DFT results

SrIrGa (P4/nmm, tetragonal) was studied in r2SCAN, where its average atomic basin volume of strontium from Bader analysis equals 22.2 Å3, its average atomic basin volume of iridium from Bader analysis equals 23.2 Å3 and its average atomic basin volume of gallium from Bader analysis equals 26.1 Å3.

Y$_{3}$Au$_{2}$Ga$_{9}$ (Immm, orthorhombic) was studied in r2SCAN, where its average atomic basin volume of yttrium from Bader analysis equals 16.2 Å3, its average atomic basin volume of gold from Bader analysis equals 23.8 Å3 and its average atomic basin volume of gallium from Bader analysis equals 18.6 Å3.

NbV$_{3}$Ru$_{4}$ (P4/mmm, tetragonal) was studied in r2SCAN, where its average atomic basin volume of niobium from Bader analysis equals 14.8 Å3, its average atomic basin volume of vanadium from Bader analysis equals 9.0 Å3 and its average atomic basin volume of ruthenium from Bader analysis equals 17.6 Å3.

C5H7Br3N2 (P21/c) was studied in r2SCAN+rVV10, where its average atomic basin volume of carbon from Bader analysis equals 8.9 Å3, its average atomic basin volume of hydrogen from Bader analysis equals 5.7 Å3, its average atomic basin volume of nitrogen from Bader analysis equals 12.4 Å3 and its average atomic basin volume of bromine from Bader analysis equals 35.3 Å3.

cesium hexafluorocobaltate(IV) (Fm$\bar{3}$m, cubic) was studied in r2SCAN+U, where its average atomic basin volume of cesium from Bader analysis equals 34.6 Å3, its average atomic basin volume of cobalt from Bader analysis equals 6.1 Å3 and its average atomic basin volume of fluorine from Bader analysis equals 15.2 Å3.

Within r2SCAN, ScIn$_{2}$Al (P4/mmm, tetragonal) is found to have an average atomic basin volume of scandium from Bader analysis of 12.6 Å3, an average atomic basin volume of indium from Bader analysis of 25.0 Å3 and an average atomic basin volume of aluminum from Bader analysis of 20.1 Å3.

La$_{2}$NiPt$_{3}$Si$_{4}$ (P$\bar{4}$m2, tetragonal) was studied in r2SCAN, where its average atomic basin volume of lanthanum from Bader analysis equals 19.9 Å3, its average atomic basin volume of nickel from Bader analysis equals 14.6 Å3, its average atomic basin volume of platinum from Bader analysis equals 23.8 Å3 and its average atomic basin volume of silicon from Bader analysis equals 13.2 Å3.

Within r2SCAN, Ti$_{4}$VH$_{10}$ (I4/m, tetragonal) is found to have an average atomic basin volume of titanium from Bader analysis of 9.6 Å3, an average atomic basin volume of vanadium from Bader analysis of 9.9 Å3 and an average atomic basin volume of hydrogen from Bader analysis of 5.7 Å3.

Within r2SCAN+rVV10, Sr$_{3}$LaY$_{3}$Te$_{8}$ (R$\bar{3}$m, rhombohedral) is found to have an average atomic basin volume of strontium from Bader analysis of 20.2 Å3, an average atomic basin volume of lanthanum from Bader analysis of 23.7 Å3, an average atomic basin volume of yttrium from Bader analysis of 17.1 Å3 and an average atomic basin volume of tellurium from Bader analysis of 47.5 Å3.

Rb2AgYCl6 (P21/c) was studied in r2SCAN+rVV10, where its average atomic basin volume of rubidium from Bader analysis equals 28.3 Å3, its average atomic basin volume of silver from Bader analysis equals 19.0 Å3, its average atomic basin volume of yttrium from Bader analysis equals 13.7 Å3 and its average atomic basin volume of chlorine from Bader analysis equals 32.7 Å3.

Within r2SCAN, ScNbGe (P4/nmm, tetragonal) is found to have an average atomic basin volume of scandium from Bader analysis of 12.3 Å3, an average atomic basin volume of niobium from Bader analysis of 17.4 Å3 and an average atomic basin volume of germanium from Bader analysis of 27.4 Å3.

Within r2SCAN, YZrCu$_{3}$ (Cmcm, orthorhombic) is found to have an average atomic basin volume of yttrium from Bader analysis of 15.3 Å3, an average atomic basin volume of zirconium from Bader analysis of 16.7 Å3 and an average atomic basin volume of copper from Bader analysis of 19.0 Å3.